Computed values

formula, space group, method, result
MgSnSe2, R-3m, DFT-r2SCAN, one-dimensional rms displacement of Mg atoms at 298 K 0.120 Å; one-dimensional rms displacement of Sn atoms at 298 K 0.130 Å; one-dimensional rms displacement of Se atoms at 298 K 0.111 Å
Mg2SmH7, "P4_12_12, tetragonal", DFT-r2SCAN, "highest electromechanical coupling k² in the thickness-shear mode 0.0 %; largest thin-film piezoelectric coefficient e_31,f 0.03 C/m²; largest piezoelectric energy harvesting (PEH) figure of merit 0 GPa"